Simulation summary

CaPb$_{2}$MoO$_{6}$ (space group C2/m)
functional: DFT (PBEsol)
volume: 13.9 Å³ per atom

NaLiNi$_{2}$O$_{4}$ (space group P$\bar{1}$)
functional: optB86b-vdW
remark: doubtful: it includes the strain energy of another functional's geometry
formation energy: -1.38 eV per atom